Simulation summary

Within PBE0@PBE, strontium zirconate (space group #99) (6 GPa) is found to have a calculated smallest direct gap of 6.332 eV. Within MACE-MPA-0 (machine-learned potential), ScPb2TaS6 (space group #225) is found to have a volume of 23.4 Å³ per atom.